Computed values

## HfMoSn₂Se₈ (C2/m, monoclinic), -0.75% biaxial strain in the (010) plane
HSE06 results
net magnetization: 0.16 Bohr magnetons per atom

## Lu₄Sc₂CoO₁₂ (P1, triclinic)
HSE06 results
net magnetization: 0.16 Bohr magnetons per atom

## CdSnCu₂O₄ (Pmm2, orthorhombic)
HSE06 results
remark: doubtful
net magnetization: 0.00 Bohr magnetons per atom

## FeMg₆Ge₂ (P6̄2m, hexagonal), -3% biaxial strain in the (11-20) plane
HSE03 results
net magnetization: 0.30 Bohr magnetons per atom

## Ni₂Si (Fm3̄m, cubic), on the lattice of Pd2Si
LDA results
net magnetization: 0.00 Bohr magnetons per atom

## CeAg₃As₂ (P3̄m1, trigonal)
PBEsol results
net magnetization: 0.15 Bohr magnetons per atom

## Fe4Co6Pd5Pt (P-1)
r2SCAN-L results
net magnetization: 1.51 Bohr magnetons per atom

## Co₂AuSn (P4/mmm, tetragonal), +2% biaxial strain in the (100) plane
PBEsol results
net magnetization: 0.31 Bohr magnetons per atom

## AuAgCo₂In₂ (P3m1, trigonal)
r2SCAN results
net magnetization: 0.58 Bohr magnetons per atom

## Mo3MnIr4 (Cmmm)
r2SCAN results
remark: doubtful
net magnetization: 0.27 Bohr magnetons per atom

## Na3CrH6 (C2/m), -0.5% biaxial strain in the (001) plane
LDA results
net magnetization: 0.30 Bohr magnetons per atom

## Ru₄IrRhSi₂ (P4̄m2, tetragonal), on the lattice of Fe4IrRhSi2
HSE06 results
net magnetization: 0.98 Bohr magnetons per atom

## Cs2PbCrCl6 (Fm-3m), spins ferromagnetic
HSE06 results
net magnetization: 0.40 Bohr magnetons per atom

## Cu₂Cr₃TaS₈ (R3̄m, rhombohedral), spins up-up-down
PBEsol results
net magnetization: 0.21 Bohr magnetons per atom

## Li₂MoF₆ (P312, trigonal), -0.5% biaxial strain in the (0001) plane
LDA results
net magnetization: 0.22 Bohr magnetons per atom

## Fe₅Si (C2/m, monoclinic), spins ferromagnetic
LDA results
net magnetization: 1.47 Bohr magnetons per atom

## CrAl₂Mo₂C₅ (R3m, rhombohedral)
PBEsol results
net magnetization: 0.06 Bohr magnetons per atom

## UFe4Si4 (I4/m), +1.2% biaxial strain in the (001) plane
HISS results
remark: not the ground state
net magnetization: 0.25 Bohr magnetons per atom

## C₈H₂₀AsLiO₄ (C2/c, monoclinic)
HSE06+D3(BJ) results
net magnetization: 0.06 Bohr magnetons per atom

## K₂NaUI₆ (Fm3̄m, cubic)
PBEsol results
net magnetization: 0.30 Bohr magnetons per atom

## ordered VNbS₂.₅Se₁.₅ (Pm, monoclinic), spins ferromagnetic
SOGGA11 results
net magnetization: 0.06 Bohr magnetons per atom

## VNbFe₄ (F4̄3m, cubic)
PBEsol results
remark: doubtful: two programs disagree under PBEsol
net magnetization: 0.41 Bohr magnetons per atom

## ErSBr (Pmmn)
r2SCAN+D3(BJ) results
net magnetization: 1.00 Bohr magnetons per atom

## TaZrTi₂O₈ (P422, tetragonal)
TM results
net magnetization: 0.08 Bohr magnetons per atom